Calculated properties

When Ca1 O6 Sr1 Ti2 (space group #63) (+2% biaxial strain in the (001) plane) is calculated with GGA-PBE, the cell parameter a is 7.943 Å, the cell length b is 7.954 Å, the c is 7.707 Å, the mass per unit volume is 4.358 g cm⁻³, the avg. NN distance r<sub>NN</sub> is 2.098 Å and the shortest center-to-vertex distance in the O coordination polyhedron is 1.957 Å.

When AlNbO4 (space group Pnc2) (-0.75% biaxial strain in the (100) plane) is calculated with GGA-PBEsol, the cell parameter a is 4.850 Å, the cell length b is 4.568 Å, the c is 5.408 Å, the mass per unit volume is 5.097 g cm⁻³, the avg. NN distance r<sub>NN</sub> is 1.882 Å and the shortest center-to-vertex distance in the Al coordination polyhedron is 1.845 Å.